First-principles data

orthorhombic Cs2SO4 by MS2 → ΔH_f -1.93 eV/atom; vs measured: formation enthalpy = -339.38 kcal/mol (298 K)